At the PBEsol level, CuTaAl6 [P4/mmm] shows an electron-phonon resistivity at 300 K of 27.2 μΩ cm.
At the r2SCAN level, AgAl<sub>4</sub>Cu [R-3m] shows an electron-phonon resistivity at 300 K of 6.1 μΩ cm.